According to HSE12, Ac2SeSBr2 in P-4m2 (+1.5% biaxial (001) strain at constant perpendicular cell length) has a calculated band gap of 4.17 eV.

At the r²SCAN+D3(BJ) level, Te2Se in P63mc (+3% uniaxial strain along [1-100]) shows a mean atomic volume of 30.7 Å³/atom.

According to DFT (LDA), Ge3Se5O in P1 has a direction-averaged hole mass mh (harmonic mean) of 0.877 m_e.

At the DFT-PBEsol level, Ga4AlPAs4 in R3m (-0.75% equibiaxial strain in (0001)) shows a mean atomic volume of 21.9 Å³/atom.

At the DFT-PBEsol level, SrRuFeGe2 in F222 shows a DOS near EF (about ±0.4 eV) of 0.750 states/eV per atom, a spin polarisation of the electronic states near the Fermi level of -45.40 % and a maximum local spin moment of 1.684 μ_B.

According to DFT (r2SCAN), A15 Nb3Au (-0.5% equibiaxial strain in (110)) (remark: without LO-TO splitting) has a highest optical phonon frequency at Γ of 220 1/cm.

According to GW (G₀W₀@r²SCAN), ordered Sr0.5Ca0.5O in I41/amd has a calculated minimum vertical band gap of 5.552 eV.

At the DFT (r2SCAN) level, VNi6Bi in P4/mmm (-1% equibiaxial strain in (001)) shows an a-axis length of 3.622 Å, a unit-cell edge length c of 7.417 Å, a theoretical density of 10.44 g/cm³, a mean nearest-neighbor separation of 2.480 Å, a shortest Bi–neighbor distance in the first coordination shell of 2.561 Å and a longest Bi–neighbour distance in the first coordination sphere of 2.739 Å.

According to rVV10, HfSeH2 in R-3m (-3% biaxial strain in the (0001) plane) has a mean atomic volume of 12.5 Å³/atom.

At the WC level, Na2TiCrS4 in P2/m (same cell size and shape as Na2TiCrSe4) shows a calculated band gap of 0.00 eV.

According to vdW-DF-C09, Zr2Ti2PbGa in I4mm has a magnetic moment of 0.21 μB/atom.

According to DFT-PBEsol, FePdCu2 in P4mm (-2% uniaxial strain along [100]) has a minimum optical phonon frequency ω_min at the Γ point (imaginary modes negative) of 120.0 1/cm.